Simulation summary

wurtzite ZnO, substitutional Ru impurity at the Zn site, charge +2, no free-carrier scattering, 1e20 defects/cm³, averaged over directions by r2SCAN + T-matrix and Boltzmann transport (remark: this method missed its lab check on dopants that give free carriers; the defect's scattering is probably a little low) -> lattice thermal conductivity reduction at room temperature 44 %, added lattice thermal resistivity Δ(1/κ_L) at room temperature 16 m K/kW
baddeleyite-type HfO2, substitutional N impurity at the O site, threefold O site, charge +4, 1 unpaired electron, N relaxed off the site, like an interstitial beside a vacancy, no free-carrier scattering, 1e20 defects/cm³, averaged over directions by r2SCAN + T-matrix and Boltzmann transport (remark: this method missed its lab check on dopants that give free carriers; the defect's scattering is probably a little low; leaves out scattering by the defect's spin or reorientation; the host's anharmonic force constants fit less well than usual) -> lattice thermal conductivity reduction at room temperature 27 %, added lattice thermal resistivity Δ(1/κ_L) at room temperature 28 m K/kW
zinc-blende ZnSe [F-43m], substitutional As impurity at the Se site, charge -1, no free-carrier scattering, 1e20 defects/cm³ by PBEsol (partly with r2SCAN force constants) + T-matrix and Boltzmann transport (remark: the same calculation in r2SCAN missed its lab check on dopants that give free carriers; the defect's scattering is probably a little low; the change in the bonds probably reaches beyond the atoms calculated) -> lattice thermal conductivity reduction at room temperature 4.6 %, added lattice thermal resistivity Δ(1/κ_L) at room temperature 2.6 m K/kW
wurtzite AlN [P6_3mc], substitutional Ni impurity at the Al site, charge -1, 2 unpaired electrons, no free-carrier scattering, 1e20 defects/cm³, averaged over directions by HSE06 (partly with r2SCAN force constants) + T-matrix and Boltzmann transport (remark: the same calculation in r2SCAN missed its lab check on dopants that give free carriers; the defect's scattering is probably a little low; leaves out scattering by the defect's spin or reorientation; from a small supercell, whose images affect the defect strongly; the force constants are rough) -> lattice thermal conductivity reduction at room temperature 65 %, added lattice thermal resistivity Δ(1/κ_L) at room temperature 5.4 m K/kW
cubic BP, substitutional W impurity at the B site, neutral, 1 unpaired electron, 1e20 defects/cm³ by r2SCAN + T-matrix and Boltzmann transport (remark: this method missed its lab check; leaves out scattering by the defect's spin or reorientation; rough, as its electronic state depends on the k-points; the force constants are rough; sensitive to a small gap between the defect's levels) -> lattice thermal conductivity reduction at room temperature 78 %, added lattice thermal resistivity Δ(1/κ_L) at room temperature 7.5 m K/kW
cubic ZnTe [F-43m], H interstitial defect, charge -1, no free-carrier scattering, 1e20 defects/cm³ by PBEsol (partly with r2SCAN force constants) + T-matrix and Boltzmann transport (remark: the same calculation in r2SCAN missed its lab check on dopants that give free carriers; the defect's scattering is probably a little low; rough, as an atom is too loosely held to be harmonic) -> lattice thermal conductivity reduction at room temperature 65 %, added lattice thermal resistivity Δ(1/κ_L) at room temperature 86 m K/kW
α-Al2O3 [R-3c], substitutional vanadium impurity at the Al site, neutral, 2 unpaired electrons, 1e20 defects/cm³, averaged over directions by r2SCAN + T-matrix and Boltzmann transport (remark: this method missed its lab check; leaves out scattering by the defect's spin or reorientation) -> lattice thermal conductivity reduction at room temperature 8.9 %, added lattice thermal resistivity Δ(1/κ_L) at room temperature 2.5 m K/kW
argutite (GeO2), vacancy on the O sublattice, neutral, 1e20 defects/cm³, averaged over directions by HSE06 (partly with r2SCAN force constants) + T-matrix and Boltzmann transport (remark: the same calculation in r2SCAN missed its lab check; a lower structure may have been missed; this charge state may not be the stable one) -> lattice thermal conductivity reduction at room temperature 29 %, added lattice thermal resistivity Δ(1/κ_L) at room temperature 7.9 m K/kW
wurtzite BeO [P6_3mc], N interstitial defect, charge -1, no free-carrier scattering, 1e20 defects/cm³, averaged over directions by r2SCAN + T-matrix and Boltzmann transport (remark: this method missed its lab check on dopants that give free carriers; the defect's scattering is probably a little low) -> lattice thermal conductivity reduction at room temperature 56 %, added lattice thermal resistivity Δ(1/κ_L) at room temperature 3.6 m K/kW
diamond (C), Ar interstitial defect, neutral, 1e20 defects/cm³ by PBEsol (partly with r2SCAN force constants) + T-matrix and Boltzmann transport (remark: the same calculation in r2SCAN missed its lab check; from a small supercell, whose images affect the defect strongly) -> lattice thermal conductivity reduction at room temperature 74 %, added lattice thermal resistivity Δ(1/κ_L) at room temperature 1.2 m K/kW
rhombohedral ZnInGaO4 [R3m], substitutional Gd impurity at the Ga site, ordered model, neutral, 1e20 defects/cm³, averaged over directions by r2SCAN + T-matrix and Boltzmann transport (remark: this method missed its lab check; the real, disordered material conducts heat much less well; probably a little high, from the phonon mesh) -> lattice thermal conductivity reduction at room temperature 20 %, added lattice thermal resistivity Δ(1/κ_L) at room temperature 11 m K/kW
cubic InAs [F-43m], substitutional La impurity at the In site, neutral, 1e20 defects/cm³ by HSE06 (partly with r2SCAN force constants) + T-matrix and Boltzmann transport (remark: the same calculation in r2SCAN missed its lab check; from a small supercell, whose images affect the defect strongly) -> lattice thermal conductivity reduction at room temperature 58 %, added lattice thermal resistivity Δ(1/κ_L) at room temperature 51 m K/kW
beta-Si3N4 [P6_3/m], substitutional vanadium impurity at the Si site, charge +1, no free-carrier scattering, 1e20 defects/cm³, averaged over directions by HSE06 (partly with r2SCAN force constants) + T-matrix and Boltzmann transport (remark: the same calculation in r2SCAN missed its lab check on dopants that give free carriers; the defect's scattering is probably a little low; this method makes the pure crystal's conductivity far too high; a defect's relative effect may be much too large) -> lattice thermal conductivity reduction at room temperature 39 %